First-principles data

According to PET-OMAD-S (machine-learned potential), ordered In<sub>0.25</sub>Ga<sub>0.25</sub>Al<sub>0.5</sub>Sb<sub>0.25</sub>As<sub>0.75</sub> [Cm] has an incompressibility of 57 GPa.
At the MACE-MPA-0 (machine-learned potential) level, ZrTiCSe [P-6m2] shows an incompressibility of 149 GPa.